Calculated properties

HSE06 run on •N≡Si2Ga dangling bond with an added F, near the interface of Si3N4 on polar-face Al0.25Ga0.75N, d = 1.4 Å into a-Si3N4 from the metal-polar (0001) Al0.25Ga0.75N interface (#1) (remark: one site in one model; a lower structure may be missing; the passivant doesn't stay bonded at the defect; the defect moves or rebonds away from this site; this method missed its lab check) finished: defect transition level (-1/-2) above EV of Al0.25Ga0.75N = 2.71 eV